{"formula": "Y2(CN2)3", "sg": "C2/m", "case": "interstitial F", "xc": "DFT (r2SCAN)", "relaxation volume of one F interstitial [Å^3]": -1.9, "M_tot(host cell + one F atom) − M_tot(host cell) [μB]": 1}
{"formula": "triclinic BiHg8", "sg": "P-1, No. 2", "xc": "DFT-LDA", "equilibrium crystal shape (ECS) flatness": 1.09, "degree of elongation of the equilibrium particle shape": 1.11, "nanoparticle formation energy (size 5 nm) [eV per atom]": 0.101}
{"formula": "rhombohedral Sn2Ag6Ba", "sg": "R-3m, No. 166", "xc": "r²SCAN+rVV10", "volume per atom [Å3/atom]": 23.3}
{"formula": "Cd2ZnS3", "sg": "Imm2", "xc": "DD-RSH-CAM with spin-orbit coupling", "calculated band gap Eg [eV]": 2.98}
{"formula": "trigonal AlZnAg", "sg": "P3m1, No. 156", "xc": "DFT (r2SCAN)", "calculated density [g/cm³]": 7.00, "E_compound − E_competing phases [meV per atom]": 36, "cohesive energy (E_coh) [eV per atom]": 2.65, "total density of states (TDOS) at EF [per eV per atom]": 0.29}
{"formula": "MgIn2SnAs4", "sg": "I-42m", "case": "interstitial Cd", "xc": "the study of a defect (r²SCAN+rVV10, against HSE06's band edges)", "defect formation enthalpy at mid-gap EF under the growth conditions most favourable to the defect [eV]": 1.49, "interstitial formation energy at mid-gap (elemental reference) [eV]": 1.23}
{"formula": "Mn2Fe3Ga3", "sg": "Cm", "xc": "DFT (r2SCAN)", "ΔHf [eV per atom]": -0.11}
{"formula": "antiperovskite Sc3InN", "sg": "Pm-3m", "xc": "r²SCAN+rVV10", "shear modulus [GPa]": 91.5, "E [GPa]": 217}
{"formula": "orthorhombic Rh8Sr3B6", "sg": "Fmmm, No. 69", "xc": "DFT (r2SCAN)", "remark": "+1.74 eV on another face", "r²SCAN adsorption energy difference ΔE_H* − ΔE_S* [eV]": 2.08}
{"formula": "monoclinic ZrHf2N4", "sg": "C2/m, No. 12", "xc": "DFT (r2SCAN)", "ΔHf [eV per atom]": -1.84}
{"formula": "monoclinic Pt3Y4Si", "sg": "P21/m, No. 11", "xc": "DFT (r2SCAN)", "calculated density [g/cm³]": 9.02, "E_compound − E_competing phases [meV per atom]": 22, "cohesive energy (E_coh) [eV per atom]": 5.99, "total density of states (TDOS) at EF [per eV per atom]": 0.62}
{"formula": "trigonal InLi3O3", "sg": "P-31c, No. 163", "xc": "DFT (r2SCAN)", "ΔHf [eV per atom]": -1.95}
{"formula": "Sc6VO12", "sg": "R-3", "xc": "DFT (r2SCAN)", "calculated density [g/cm³]": 4.06, "E_compound − E_competing phases [meV per atom]": 100, "cohesive energy (E_coh) [eV per atom]": 6.74, "total density of states (TDOS) at EF [per eV per atom]": 0.43}
{"formula": "monoclinic NiCu3O6", "sg": "P2/m, No. 10", "case": "(001)-oriented surface, slab: large", "xc": "DFT (r2SCAN)", "energy of adsorption of OOH (r²SCAN meta-GGA) [eV]": 4.23}
{"formula": "monoclinic Sn4Mg7La3", "sg": "C2/m, No. 12", "case": "(100)-oriented surface", "xc": "r²SCAN+rVV10", "vacuum work function [eV]": 3.10}
{"formula": "triclinic Ni2Sc3", "sg": "P-1, No. 2", "case": "(111)-oriented surface, non-spin-polarized", "xc": "DFT (r2SCAN)", "γ_surf [J m⁻²]": 1.36}